First-principles data

RPBE//r²SCAN+rVV10 run on initially clean amorphous HfO2 with 0.8 O atoms per nm² each replaced by 2 Br, reaction O(surface) + Br2(g) → 2 Br(surface) + 1/2 O2(g), 1.20 nm² cell (remark: not checked against measurements; one patch of a glass that a learned potential made) finished: mean reaction energy between zero coverage and this coverage = -0.34 eV
RPBE//r²SCAN+rVV10 run on AlN(0001) (initially 0.75 ML NH2 + 0.25 ML NH3 filling the Al top sites) with 3.0 Br atoms per nm² in place of NH2, reaction NH2(surface) + HBr(g) → Br(surface) + NH3(g), 1.00 nm² cell (remark: not checked against measurements; a rebuilt layer, which a real surface needn't reach; the polar slab has an unscreened field) finished: mean reaction energy between zero coverage and this coverage = -0.97 eV, incremental reaction energy, averaged from 1.0 per nm² up to this coverage = -1.06 eV
RPBE//r²SCAN+rVV10 run on clean Al(111) surface after uptake of 10.9 Cl atoms/nm², reaction HCl(g) → Cl(surface) + 1/2 H2(g), 0.83 nm² cell (remark: r2SCAN+rVV10 missed its lab check; a rebuilt layer, which a real surface needn't reach) finished: mean reaction energy between zero coverage and this coverage = -0.97 eV
HSE06//r²SCAN+rVV10 run on (0001) surface of α-Al2O3 with 5.1 HF per nm² adsorbed on the clean surface, reaction HF(g) → HF(surface, split or whole), 1.37 nm² cell (remark: not checked against measurements; a rebuilt layer, which a real surface needn't reach) finished: mean reaction energy between zero coverage and this coverage = -2.10 eV, incremental reaction energy, averaged from 2.9 per nm² up to this coverage = -1.99 eV
RPBE//r²SCAN+rVV10 run on clean Cu(110) surface after uptake of 11.2 O atoms/nm², reaction 1/2 O2(g) → O(surface), 0.72 nm² cell (remark: r2SCAN+rVV10 missed its lab check; a rebuilt layer, which a real surface needn't reach; r2SCAN+rVV10's magnetism here may be an artefact) finished: mean reaction energy between zero coverage and this coverage = -1.19 eV, incremental reaction energy, averaged from 8.4 per nm² up to this coverage = -0.63 eV
r²SCAN+rVV10 run on Si(100)(2×1)-H (one H atop each dimer atom) with 0.8 Cl per nm² substituted for H, reaction H(surface) + HCl(g) → Cl(surface) + H2(g), 1.18 nm² cell (remark: this method missed its lab check on metals) finished: mean reaction energy between zero coverage and this coverage = -0.85 eV
RPBE//r²SCAN+rVV10 run on initially clean rutile TiO2(110) with 1.7 O atoms per nm² each replaced by 2 Cl atoms, reaction O(surface) + 2 HCl(g) → 2 Cl(surface) + H2O(g), 1.15 nm² cell (remark: not checked against measurements; a rebuilt layer, which a real surface needn't reach; sensitive to the slab's thickness) finished: mean reaction energy between zero coverage and this coverage = -0.49 eV, incremental reaction energy, averaged from 0.9 per nm² up to this coverage = -0.40 eV
r²SCAN+rVV10 run on initially clean w-ZnO(10-10) after exchanging 3.0 O per nm² for 2 Cl each, reaction O(surface) + 2 HCl(g) → 2 Cl(surface) + H2O(g), 1.34 nm² cell (remark: not checked against measurements; a rebuilt layer, which a real surface needn't reach) finished: mean reaction energy between zero coverage and this coverage = -2.59 eV, incremental reaction energy, averaged from 1.5 per nm² up to this coverage = -2.67 eV